Computed values

- A-La2O3, complex of a nitrogen dopant on an oxygen site and a lanthanum vacancy, charge -3, spin 1/2, on the O site with 6 La at a mean 2.73 Å, about C1 symmetry, nucleus: La with 6 O at 2.38 to 2.75 Å and 1 N at 2.74 Å, 2.74 Å from the atom with the most spin, mean of 2 alike: DD-PBE0 on HSE06 geometries (remark: the isotropic part lacks core polarization) ¹³⁹La isotropic hyperfine coupling constant -14.7 MHz, anisotropic ¹³⁹La hyperfine coupling constant b (A∥ = a + 2b) 1.66 MHz